DFT results

1. ordered Hf0.5Zr0.5O2 in Pc, C–vacancy defect pair (C_{O}–v_{O}), polar orthorhombic phase, Hf and Zr in alternate (001) planes, charge +1, spin 1/2, on the O site with 2 Hf and 2 Zr at a mean 2.19 Å and the O site with 2 Hf and 2 Zr at a mean 2.19 Å, about C1 symmetry, nucleus: Zr with 6 O at 2.06 to 2.28 Å and 1 C at 2.32 Å, 2.32 Å from the atom with the most spin: HSE (remark: this charge is never the stable one) f-orbital spin population in the atom's PAW sphere 0.001 electrons